Computed values

We ran r²SCAN+rVV10 on rescaled rev-vdW-DF2 geometries on outdiffusion of atomic fluorine at the cobalt/silicon-terminated CoSi2(110) surface (F coverage 4.9 nm⁻² (4 per cell), least strongly bound atom, lowest-energy site at depth 2.15–4.3 Å → lowest-energy subsurface site at depth ≤ 2.15 Å, others stay on the surface) (remark: not checked against measurements; metastable, as a structure with another adatom moved lies lower) and found that its energy barrier for the entire pathway, neglecting zero-point vibrational energy is 0.92 eV.

We ran HSE on an In dangling bond with two As and one O back bonds near the interface between HfO2 and In-terminated InAs(001) (0.2 Å into InAs from interface 1 (cation-terminated top (001) face of InAs, in contact with HfO2)) (remark: one site in one model; one charge is only metastable; this method failed its lab check on Si and SiC; includes rebonding) and found that its vertical trap level above E_V of InAs, charge state 0 → +1 is 0.44 eV, its Franck-Condon relaxation energy in charge state +1 after the vertical transition from 0 is 0.57 eV and its mass-weighted structural difference between the equilibrium geometries in charge states +1 and 0 is 15.6 amu^½ Å.

We ran DD-RSH-CAM on a molybdenum-on-niobium substitution (Mo(Nb)) in B-niobia (remark: a charge may not be stable) and found that its lowest stable net charge is -3 e.

We ran B3LYP-D4/C-PCM on the aqueous cleavage of the Si-O bond of Si(OH)2F-OSiH3 (a cluster model of SiO2) by F⁻ (no further explicit waters, etchant at 1 mol/L, associative path) (remark: this method missed its lab check; with so few waters the barrier may be far off) and found that its Gibbs free energy increase at 25 °C between the two points that define the ωB97M-V barrier is 68.5 kJ mol⁻¹.

We ran rev-vdW-DF2 on a single O atom adsorbed on clean RuAl(110) and found that its adatom–Al bond length (shortest) at the most stable site is 1.80 Å, its height h at the preferred adsorption site, above the top atom of the clean surface is 1.09 Å, its Bader charge in the most favourable adsorption site is -1.18 e and its adatom spin moment magnitude (Hirshfeld) at the preferred adsorption site is 0.00 μB.

We ran harmonic transition-state theory on r²SCAN+rVV10//rev-vdW-DF2 on SiCl3OH* → SiCl2OH* + Cl* on O-precovered, Si-terminated Mo3Si(110) (11.8 O/nm²) (1.35 nm² surface supercell) (remark: the same calculation in rev-vdW-DF2 missed its lab check on clean surfaces' barriers; the layer has a lower arrangement that the search missed; the surface itself rearranges) and found that its log10 of the reactive sticking coefficient at 300 °C, neglecting site blocking by the layer is -7.9.

When Mo(C6H6)(CO)3* dissociation into Mo(C6H6)(CO)2* and CO* on Mo(110) with 1.7 preadsorbed C6H6 per nm² (1.75 nm² surface supercell) is calculated with RPBE//rev-vdW-DF2 (remark: the barrier may be too high, as the path starts above the reactants' lowest state), the activation barrier relative to the adsorbed reactant is 0.78 eV and the E_TS relative to the gas-phase reactant is -1.56 eV.

When the band of the symmetric Si-C stretch of CH3 bonded to Si (one mode per cell) at the reacting site after the step S-H* + SiMe3(NMe2) → S-SiMe3* + HNMe2 on ZB ZnS(110) at a coverage of 1 H2S per top-layer Zn (2/3 as H2S*, 1/3 as SH* + H*) (1.2 nm² supercell) is calculated with r²SCAN+rVV10 (remark: the product may have lower forms), the harmonic frequency ω is 628 cm-1 and the harmonic wavenumber after deuteration (H → D) is 558 cm-1.